Computed values

With optB88-vdW//r2SCAN+rVV10, we obtain for tetrakis(dimethylamido)hafnium adsorbed on a full inhibitor layer of butyl(dimethylamino)dimethylsilane (bound by SiMe2(nBu)(NMe2) + H* → SiC6H15* + C2H7N; 2.5 per nm²) on amorphous HfO2 with 6.7 OH per nm² (1.19 nm² cell) (remark: not checked against measurements; one patch of a glass that a learned potential made) a molecular adsorption energy (negative if bound) of -1.08 eV.

Calculations on bis(acetylacetonato)dioxomolybdenum adsorbed on a full inhibitor layer of (dimethylamino)trimethylsilane (bound by SiMe3(NMe2) → SiC5H14N* + ½ H2; 2.0 per nm²) on pristine W(110) (1.48 nm² cell) with rev-vdW-DF2//r2SCAN+rVV10 (remark: not checked against measurements; the inhibitors move aside, over an unknown barrier) yield a molecular adsorption energy (negative if bound) of -2.08 eV.

Calculations on RuO4 adsorbed on a full inhibitor layer of diethyl sulfide (bound by Et2S → C2H5S* + C2H5*; 2.2 per nm²) on bare TiN(100) (1.78 nm² cell) with r2SCAN+rVV10 (remark: not checked against measurements; its electronic state is in doubt) yield a molecular adsorption energy (negative if bound) of -5.56 eV.